Computed values

gaseous n-C5H12, name: pentane
functional: ωB97M-V//ωB97X-D3(BJ)
cation relaxation energy (E_relaxed − E_neutral geometry): -0.92 eV

gaseous AlCl2(OH2), name: aquadichloroaluminium
functional: ωB97M-V//ωB97X-D3(BJ)
cation relaxation energy (E_relaxed − E_neutral geometry): -1.48 eV
ΔE for relaxation of the anion from the neutral geometry to a weakly bound fragment complex: -0.94 eV

gaseous ZrCl3(OiPr), name: trichloro(isopropoxo)zirconium
functional: ωB97M-V//ωB97X-D3(BJ)
cation relaxation energy (E_relaxed − E_neutral geometry): -0.82 eV
energy change on structural relaxation of the anion after vertical electron attachment: -0.75 eV

gaseous RhCp(CNMe), name: (cyclopentadienyl)(methyl isocyanide)rhodium
functional: ωB97M-V//ωB97X-D3(BJ)
remark: a ground state's spin is unsure
cation relaxation energy (E_relaxed − E_neutral geometry): -0.32 eV
energy change on structural relaxation of the anion after vertical electron attachment: -0.58 eV

gaseous RuH2Cl, name: chlorodihydridoruthenium
functional: ωB97M-V//ωB97X-D3(BJ)
remark: a species has a lower, rearranged form; a ground state's spin is unsure
cation energy change on optimisation from the neutral molecule's geometry (cation isomerises): -0.57 eV

gaseous SiI(NMe2), name: (dimethylamido)iodosilicon
functional: ωB97M-V//ωB97X-D3(BJ)
cation relaxation energy (E_relaxed − E_neutral geometry): -0.36 eV
energy change on structural relaxation of the anion after vertical electron attachment: -0.50 eV

gaseous MoFCl4, name: tetrachlorofluoromolybdenum
functional: ωB97M-V//ωB97X-D3(BJ)
cation relaxation energy (E_relaxed − E_neutral geometry): -0.29 eV
energy change on structural relaxation of the anion after vertical electron attachment: -0.37 eV

gaseous ZrMe, name: methylzirconium
functional: ωB97M-V//ωB97X-D3(BJ)
remark: a ground state's spin is unsure
cation relaxation energy (E_relaxed − E_neutral geometry): -0.01 eV
energy change on structural relaxation of the anion after vertical electron attachment: -0.05 eV